First-principles data

GdPtP (space group P-6m2), (11-20) surface, 6.2 Å film; r²SCAN; total magnetic moment per atom: 2.36 μB/atom
Ir3CoSi2 (space group Pmc21); HSEsol; total magnetic moment per atom: 0.17 μB/atom
(100) UCu<sub>2</sub>Ge<sub>2</sub> surface (space group I4/mmm), 7.9-Å-thick slab; PBEsol+SOC; total magnetic moment per atom: 0.49 μB/atom
MgCe<sub>6</sub>Sn (space group P4/mmm); MS0; total magnetic moment per atom: 1.02 μB/atom
(10-10) Nb<sub>2</sub>Cu<sub>3</sub>Al surface (space group P6<sub>3</sub>/mmc), 8.5-Å-thick slab; r²SCAN; total magnetic moment per atom: 0.08 μB/atom
(11-20) LiRaFeF<sub>6</sub> surface (space group P312), 5.3-Å-thick slab; PBEsol; total magnetic moment per atom: 0.56 μB/atom
TiRuCoGe (space group F-43m); PBEsol; total magnetic moment per atom: 0.25 μB/atom
(001) Eu<sub>5</sub>Pd<sub>2</sub> surface (space group C2/c), 11.4-Å-thick slab; r²SCAN; total magnetic moment per atom: 5.26 μB/atom
Ru<sub>2</sub>Ir<sub>3</sub>Co<sub>2</sub> (space group C2/m); r2SCAN+rVV10; total magnetic moment per atom: 0.58 μB/atom
(11-20) CoAuAgSn<sub>2</sub> surface (space group P3m1), 4.3-Å-thick slab; HSE03; total magnetic moment per atom: 0.36 μB/atom
FeRh<sub>2</sub>Ge (space group I4/mmm); WC; total magnetic moment per atom: 0.95 μB/atom [experimental value: FeRh2Ge (phase not stated): saturation moment per atom = 0.547 μB (77 K, in 3 kOe)]
Ba2LaRuO6 (space group Fm-3m); HISS (remark: not the ground state); total magnetic moment per atom: 0.30 μB/atom
(11-20) Co<sub>2</sub>Pd<sub>3</sub>Ni surface (space group P3m1), 3.9-Å-thick slab; PBEsol; total magnetic moment per atom: 0.94 μB/atom
(110) CoAgCu<sub>4</sub> surface (space group P4mm), 5.5-Å-thick slab; HISS; total magnetic moment per atom: 0.35 μB/atom
CuAl2O4 (space group Fd-3m); r2SCAN+D3(BJ); total magnetic moment per atom: 0.14 μB/atom
(11-20) Mg<sub>2</sub>NiO<sub>3</sub> surface (space group P-3m1), 7.5-Å-thick slab; PBEsol; total magnetic moment per atom: 0.25 μB/atom
Co<sub>3</sub>Cu<sub>5</sub> (space group Fmmm); PBEsol; total magnetic moment per atom: 0.59 μB/atom
half-Heusler HoPdBi; HSE06; total magnetic moment per atom: 1.18 μB/atom
MnPt2Al (space group P4/mmm), (110) surface, 8.0 Å film; LDA (remark: not the ground state); total magnetic moment per atom: 1.02 μB/atom
(10-10) CoNi<sub>2</sub>Zn surface (space group R-3m), 4.3-Å-thick slab; HSE06; total magnetic moment per atom: 0.90 μB/atom
HoAgTe<sub>2</sub> (space group P-42<sub>1</sub>m); HISS; total magnetic moment per atom: 1.00 μB/atom
(10-10) RbFeMo<sub>2</sub>O<sub>8</sub> surface (space group P-3), 4.9-Å-thick slab; HSEsol (remark: not the ground state); total magnetic moment per atom: 0.25 μB/atom
(110) HfFeIrGa surface (space group F-43m), 4.3-Å-thick slab; HSE03; total magnetic moment per atom: 0.48 μB/atom
(11-20) NiRhF<sub>6</sub> surface (space group P312), 9.5-Å-thick slab; r²SCAN; total magnetic moment per atom: 0.38 μB/atom
(001) NiSiO<sub>3</sub> surface (space group C2/c), 4.9-Å-thick slab; r²SCAN; total magnetic moment per atom: 0.40 μB/atom
V<sub>5</sub>Mn<sub>6</sub>Ge (space group Cmmm); BEEF-vdW (remark: doubtful: the result may owe much to the strain of another method's geometry); total magnetic moment per atom: 0.11 μB/atom
SmNi2B2C (space group I4/mmm); r²SCAN; total magnetic moment per atom: 0.95 μB/atom
(11-20) FePd<sub>3</sub> surface (space group R-3m), 5.4-Å-thick slab; r²SCAN; total magnetic moment per atom: 1.06 μB/atom
CeNiBi (space group F-43m); PBEsol; total magnetic moment per atom: 0.29 μB/atom
CdGdPd<sub>2</sub> (space group Fm-3m); r²SCAN; total magnetic moment per atom: 1.81 μB/atom
SrVZnF<sub>6</sub> (space group P312); vdW-DF-cx; total magnetic moment per atom: 0.33 μB/atom
USbS (space group P4/nmm); HSE06; total magnetic moment per atom: 0.97 μB/atom